Simulation summary

RhSi in Pnma, La migration by the vacancy mechanism, on Si's site, paired with a vacancy of Si, axes b < a < c
functional: PBEsol on r2SCAN geometries
remark: not checked against measurements; activation energies built on it missed their lab check
Em along [010]: 2.26 eV
Em (3D), upper bound: 3.01 eV
peak energy of the highest impurity–vacancy exchange step, measured from the most strongly bound impurity–vacancy pair: 2.26 eV

β-Si3N4(0001) with NH2 and NH coverages of 6.0 and 6.0 nm⁻², band of the antisymmetric N-C stretch of CH3 bonded to N (2 modes per cell) at the reacting site after the step N-H* + Hf(NMe2)4 → N-Hf(NMe2)3* + HNMe2, 1.5 nm² cell
functional: PBEsol
remark: not checked against measurements; the product may have lower forms; rough, from few k-points
total in-plane IR intensity per cell (both components added): 77 km/mol

amorphous GeSe2, reaction Ge-Se + HBr → Ge-Br + H-Se of one molecule with one Ge-Se bond, at one 2.44 Å bond picked for a low product, with the attacked Ge bonded to 2 Se, and the leaving Se to 2 Ge at an angle of 94° to the bond
functional: rev-vdW-DF2 on r2SCAN+rVV10 geometries
remark: the same calculation in r2SCAN+rVV10 missed its lab check on reaction energies; a learned potential made the glass
reaction energy relative to the gas-phase molecule and the pristine glass (negative = exothermic): -0.20 eV

an O vacancy with added H and OH near the interface of SiO2 on Si(001) (model 2), 0.8 Å into the Si from interface 1
functional: HSE06
remark: one site in one model
total spin moment in charge state +2: 0.00 μ_B

amorphous indium-gallium oxide (2:1 In:Ga), O atom (bonded to 3 In and 1 Ga at 1.86 to 2.32 Å), defect-free, quenched sample 7
functional: HSE06 on r2SCAN geometries
remark: such values missed their lab check; a learned potential made the glass
¹⁷O QCC (C_Q): 3.23 MHz

the reaction N2O* → N2* + O* on Ru(0001) precovered with 2.5 acac per nm², 1.59 nm² cell, acac: acetylacetonate
functional: RPBE//rev-vdW-DF2
remark: not checked against measurements
ΔrE for separately adsorbed species: -2.93 eV

a-InGaZnO (In:Ga:Zn = 3:2:1), Ga atom (bonded to 4 O; 3.19 Å from the defect) at an O vacancy holding one H (charge -1; as H on metal; the missing O was bonded to 2 In, 1 Ga and 1 Zn; nearest metals Ga at 1.9 Å, Zn at 2.1 Å, In at 2.2 Å, In at 2.4 Å and In at 3.6 Å)
functional: r2SCAN
remark: such values missed their lab check; a learned potential made the glass; it may ionize in a larger cell; metals trap two of the electrons, and in HSE06 such forms are almost never as stable as charge +1; the sign means little, as η is near 1
⁷¹Ga quadrupolar coupling constant C_Q: 5.8 MHz
quadrupole asymmetry parameter η: 0.90

LaAlO3 glass, reaction La-O + H2 → La-H + H-O of one molecule with one La-O bond, at one 2.5 Å bond picked as typical, with the attacked La bonded to 8 O, and the leaving O to 1 Al and 3 La at angles of 92°, 98° and 104° to the bond
functional: r2SCAN+rVV10
remark: barely checked against measurements; a learned potential made the glass; other bonds change too; probably about 0.2 eV too low, to judge by coupled cluster on molecules; the search is unsure in glasses with a metal; leaves out any barrier to the bond's final parting; includes a lasting rearrangement of the glass
energy of the transition state with respect to the separated reactants (free molecule and glass): 1.80 eV

bare Pt(111) slab, C atom (bonded to O and 2 C) of intact adsorbed acetylacetone (enol), coverage 0.94 per nm²
functional: RPBE ΔSCF on r2SCAN+rVV10 geometries
remark: not checked against measurements
core-level C 1s binding-energy shift (relative to C bonded to O and 2 C in gaseous Hacac, 1.31, 1.38 and 1.49 Å from its heavy neighbours, after adding the adsorbate-free surface's work function): -1.47 eV

reaction in water from reactants H3PO4 and Si(OH)(GeH3)3 to products H2O and Si(GeH3)3(OP(O)(OH)2), undissociated molecules at 1 mol/L in pure water, no explicit solvent
functional: ωB97M-V/SMD//B3LYP-D4
remark: checked against only a few measurements
free-energy change ΔG from reactants to products at 25 °C: 1.7 kJ mol⁻¹
electronic energy of reaction: -21.6 kJ mol⁻¹

bare wurtzite-type ZnO(10-10), band of the symmetric Hf-O stretch of O bonded to Hf and three Zn (mixed with the Zn-O stretch of O bonded to Hf and three Zn; one mode per cell) at the reacting site after the step HfCl4 → HfCl3* + Cl*, 1.3 nm² cell
functional: rev-vdW-DF2
remark: the product may have lower forms
mean bond distance of the stretching bonds: 2.022 Å

2H-aluminium nitride, Ir-on-Al substitution (Ir_Al), charge 0, spin 1, about C3v symmetry, nucleus: Ir with 4 N at 2.06 to 2.07 Å, part of the defect and with the most spin
functional: DD-PBE0 on HSE06 geometries
remark: transition-metal guests' couplings missed their lab check; much of the isotropic part may be the PAW potential's error; the PAW potential made test molecules' isotropic parts too large; the orbital term is left out, and may be large; the isotropic part lacks core polarization
isotropic ¹⁹³Ir hyperfine coupling a: -66.8 MHz

monoclinic HfO2 in P21/c, La on Hf's site next to Sn on Hf's site, charge 0, spin 1/2, about C1 symmetry, nucleus: O with 1 O at 2.14 Å and 3 Hf at 2.16 to 2.18 Å, with the most spin
functional: HSE06
isotropic ¹⁷O HFCC: -65.0 MHz
¹⁷O dipolar hyperfine coupling T (A∥ = a_iso + 2T): -94.3 MHz
quadrupolar coupling constant χ of oxygen-17: -9.02 MHz
η: 0.15
net unpaired spin inside the atomic Voronoi polyhedron: 0.581 electrons
net s-electron spin within the atom's projector augmented-wave sphere: 0.012 electrons

an O vacancy near the interface of SiO2 on the polar faces of 4H-SiC (model 4), 3.3 Å into the amorphous SiO2 from interface 1, the Si face, (0001), of 4H-SiC against SiO2, total charge 0, reaction: Si-Si + a free H atom → Si• + H-Si, or a bridge of H
functional: RPBE
remark: one path at one site in one model; may include a change elsewhere in the stack; not checked against measurements
ΔEIS vs. the neutral site and an isolated H atom: 0.14 eV
final-state energy referenced to the neutral site and a free hydrogen atom: -1.56 eV

H2O2 adsorbed on the clean GaN(10-10) surface, coverage 1.01 per nm², intact
functional: RPBE-D3//r2SCAN+rVV10
remark: not checked against measurements; at best metastable, as a reacted form is lower in r2SCAN+rVV10
adsorption energy (negative if bound): -1.13 eV

parallel bilayer of GaSe-type AlSe on SnS2 midway between AbC AbbA and AbC BccB stacking, sites lettered from the bottom, anions in capitals, strained to a common lattice
functional: HSE06-D3(BJ) on r2SCAN+rVV10 geometries
remark: not checked against measurements; sensitive to the layer spacing, which this method didn't relax
energy relative to AbC AbbA stacking: 22.21 meV per unit cell

ordered Hf0.5Zr0.5O2 in Pc, no. 7, complex of an Al-on-Zr substitution and a F-on-O substitution (Al_Zr–F_O), polar orthorhombic phase, Hf and Zr in alternate (001) planes, charge +1, spin 1/2, on the O site with 2 Hf and 1 Zr at a mean 2.11 Å, about C1 symmetry
functional: r2SCAN on HSE06 geometries
remark: a lower, rearranged state exists
total net spin on aluminum atoms: -0.01 electrons
total net spin on fluorine atoms: 0.00 electrons
total net spin on hafnium atoms: -0.01 electrons
total net spin on oxygen atoms: 1.03 electrons
total net spin on zirconium atoms: 0.00 electrons

3C-carborundum in F-43m, no. 216, complex of a B-on-Si substitution and antisite C on the Si sublattice (B_Si–C_Si), in its lowest form at each charge
functional: HSE06
remark: not checked against measurements
P_min (q = +1, EF at VBM), lowest principal value of the elastic dipole tensor Pij (P > 0 for expansion): -25.3 eV
middle of the three eigenvalues of the elastic dipole P, charge state q = +1, Fermi level pinned at the VBM, P > 0 for expansion: -22.1 eV
highest elastic dipole principal value for the defect with charge +1, Fermi level at the top of the valence band (expansion positive): -8.5 eV

slab model of the monoclinic Hf0.5Zr0.5O2 (001) surface (P21/c, free-standing, 6 cation layers), Hf and Zr in alternate planes, 2×1 cell, bare, doped with 1 Y for Hf and 1 interstitial H per 53 Å² cell, dopants in the outermost cation layer at the face with the lower vacuum level before doping
functional: LDA on r2SCAN+rVV10 geometries
remark: not checked against measurements
E_sol (bixbyite Y2O3 and H2O consumed, monoclinic HfO2 released): -1.958 eV per Y
ΔE_vac(doped) − ΔE_vac(undoped), both taken as the originally higher-E_vac face minus the originally lower one: 0.76 eV

sinoite (disilicon dinitride oxide), complex of a F-on-O substitution and antisite N on the O sublattice (F_O–N_O), charge +1, spin 1/2, about Cs symmetry, nucleus: N with 2 Si at 1.70 Å, part of the defect and with the most spin
functional: HSE06
smallest-magnitude principal value of the ¹⁴N hyperfine tensor: -11.3 MHz
nitrogen-14 hyperfine interaction tensor eigenvalue with the middle absolute value: -12.6 MHz
principal ¹⁴N hyperfine coupling constant of largest magnitude: 103 MHz
core spin-polarisation contribution to the ¹⁴N Fermi contact term: -37.8 MHz

intergranular diffusion of N along the Σ13 (510)[001] symmetric tilt grain boundary of bcc Mo
functional: RPBE
remark: the same calculation in r2SCAN missed its lab check
energy penalty for substitutional occupancy by N relative to its most stable state there: 1.04 eV
energy of the N interstitial relative to the lowest-energy N configuration there: 0.00 eV

WAl5 in P6322, no. 182, complex of interstitial O and a W monovacancy (O_i–V_W)
functional: PBEsol + defect scattering theory
remark: not checked against measurements; only the initial slope, as a whole at.% may add far less
direction-averaged residual resistivity per atomic percent in the dilute limit: 119 μΩ cm per at.%

BeCu in Pm-3m, no. 221, cleavage fracture on (111) planes, cut between atomic planes 0.77 Å apart, with Cu outermost on one side and Be on the other
functional: r2SCAN
energy per unit area to pull the two half-crystals rigidly apart by 1.4 Å: 3.276 J/m2
energy per unit area to pull the two half-crystals rigidly apart by 1.9 Å: 4.030 J/m2
energy per unit area to pull the two half-crystals rigidly apart by 2.6 Å: 4.599 J/m2
energy per unit area to pull the two half-crystals rigidly apart by 3.6 Å: 4.905 J/m2
unrelaxed W_sep at large separation: 5.014 J/m2

a-InGaZnO (In:Ga:Zn = 1:1:2), In atom (with a share of the trapped electrons; neighbours O at 2.17, 2.18, 2.50 and 2.53 Å; nearest metal Zn at 2.66 Å; 1.79 Å from the defect) at an O vacancy holding one H (charge -1; as H on metal; the missing O was bonded to 1 In and 3 Zn; nearest metals Zn at 1.7 Å, In at 1.8 Å, Zn at 2.2 Å, Zn at 2.5 Å and Zn at 3.5 Å)
functional: HSE06 on r2SCAN geometries
remark: such values missed their lab check, which had only other elements; a learned potential made the glass; it may ionize in a larger cell; metals trap two of the electrons, and in HSE06 such forms are almost never as stable as charge +1; the sign means little, as η is near 1
¹¹⁵In nuclear quadrupole coupling constant (C_Q): 276 MHz
quadrupole asymmetry parameter η: 0.97

Si_1 on Al(111)
functional: transition-state theory on RPBE
remark: the same calculation in r2SCAN+rVV10 missed its lab check on barriers; the prefactor is assumed, and may be tenfold off; only a scale, as the barrier is under 3 kT
hop frequency per pathway in the easiest direction at 25 °C: 7.3e+11 s⁻¹
hop frequency per pathway in the easiest direction at 100 °C: 1.4e+12 s⁻¹
hop frequency per pathway in the easiest direction at 250 °C: 3.2e+12 s⁻¹
hop frequency per pathway in the easiest direction at 400 °C: 5.4e+12 s⁻¹

one boron atom introduced into the amorphous WN structure, in one cell, at the most stable site, with nearby atoms N 1.45, N 1.47, W 2.34, W 2.35, W 2.35, W 2.68, W 2.71 Å away
functional: r2SCAN
remark: a most stable site has a host atom moved to another place, and a lower one may have been missed; a learned potential made the glass
B vibrational frequency (frozen host, lowest of three modes): 440 cm^-1
frequency of the second-lowest of the three boron vibrational modes with the host held fixed: 665 cm^-1
ω_max of the three B vibrational modes in the frozen-host approximation: 971 cm^-1

InAl3P4 in P-43m, Er on In's site, an ordered alloy
functional: r2SCAN with HSE06 band edges
single stable charge state of the dopant: 0.00 e

a-InGaZnO (In:Ga:Zn = 1:4:1), O atom (of a hydroxyl; neighbours Ga at 1.89 Å (which has 4 O), In at 2.35 Å (6 O), Zn at 2.38 Å (5 O); H at 0.970 Å; 0.97 Å from the defect) at interstitial H (charge +1; as a hydroxyl; nearest metals Ga at 2.4 Å, In at 2.7 Å, Ga at 3.0 Å, Zn at 3.1 Å and Ga at 3.4 Å)
functional: HSE06 ΔSCF on r2SCAN geometries
remark: a learned potential made the glass; without the cell's charged background, about 0.2 eV higher per unit of positive charge
O 1s binding energy relative to the average for oxygen in the defect-free film: 1.37 eV

C interstitial at the coincidence-lattice interface between Si-terminated CoSi2(111) and Ru(0001), one solute atom per 0.86 nm², matched at 7:13 surface cells, rotated by 5.2°, Ru strained by 2% and 2%
functional: RPBE
remark: not checked against measurements; an idealized interface, with no sites tried inside the Ru; it's nearly two separate defects in one place; it has slipped into the other material's first layer
segregation energy from its most stable form, which pushes one Co off its site into an interstice, in bulk CoSi2 (negative if bound) (most stable site): -2.04 eV

ruthenia in P42/mnm, no. 136, interstitial C (C_i), another low site, C next to 3 O, host Ru displaced off the lattice sites, 1.12 Å from the nearest ideal Ru site
functional: RPBE on rescaled r2SCAN geometries
remark: not checked against measurements; run without spin, though r2SCAN would give the crystal moments
energy relative to the most stable r2SCAN site (C with 4 O neighbors) excluding zero-point energy: 0.00 eV

the gas-phase protolysis Ti(N(CH3)2)4 + H2O2 → Ti(N(CH3)2)3(OOH) + HN(CH3)2
functional: transition-state theory with Eckart tunneling on r2SCAN-D4//ωB97X-D3(BJ)
remark: the same calculation in ωB97M-V missed its lab check on rates; part of the path wasn't followed, so the barrier may be higher; overstated, as the saddle lies below the reactants
log10 of the bimolecular rate constant in cm³/(molecule·s) at 100 °C (high-pressure limit): -11.2
log10 of the bimolecular rate constant in cm³/(molecule·s) at 200 °C (high-pressure limit): -12.0
log10 of the bimolecular rate constant in cm³/(molecule·s) at 300 °C (high-pressure limit): -12.5
log10 of the bimolecular rate constant in cm³/(molecule·s) at 400 °C (high-pressure limit): -12.8

rutile TiO2(110) after chlorination to a terminal Cl density of 2.6/nm² and a bridging Cl density of 2.6/nm², etch step *TiCl2 + HF(g) → *TiCl2-F + H (on 1 O), where F is shared with Ti (HF splitting its H-F bond), at a site where one Ti atom starts bonded to O at 1.83, O at 1.84, O at 1.96, O at 2.01, Cl at 2.47, Cl at 2.50 Å, 1.15 nm² cell
functional: r2SCAN+rVV10
remark: not checked against measurements; includes the strain of a crowded layer; other bonds change too; sensitive to the slab's thickness; the product isn't quite the equation's
E(product) − E(separated reactants): -0.92 eV